Calculated properties

fluorinated wurtzite ZnO(10-10), with 11.9 F per nm², band of the antisymmetric Zn-F stretch of F bonded to three Zn (mixed with the skeletal bend at Zn bonded to four F and O; skeletal bend at Zn bonded to two F and two O; 12 modes per cell), A_cell = 1.3 nm²
functional: rev-vdW-DF2
remark: such values missed their lab check in r2SCAN+rVV10; less sure, as it couples to atoms that were held
intensity-weighted average harmonic wavenumber: 358 1/cm